Simulation summary

Task: estimate the TASK result for an As dangling bond (backed by one As, one Ga and one In) with added OH near the interface of Al2O3 on As-terminated In0.5Ga0.5As(001) (in the In0.5Ga0.5As, 0.9 Å away from interface 1 with Al2O3, top (001) face, arsenic termination) (remark: one site in one model; a lower structure may be missing; the passivant doesn't stay bonded at the defect; the defect moves or rebonds away from this site; the same calculation in HSE06 missed its lab check).
Answer: Fermi level position above the In0.5Ga0.5As VBM where the stable charge state changes between -1 and -2 0.42 eV